Task: estimate the DD-RSH-CAM result for Na on Al's site in AlSb (F-43m).
Answer: distance from the Na atom to its nearest neighbour, Sb (charge 0) 2.95 Å, displacement of the Na atom from the lattice site (charge 0) 1.08 Å, distance from the Na atom to its nearest neighbour, Sb (charge -2) 2.74 Å and displacement of the Na atom from the lattice site (charge -2) 0.58 Å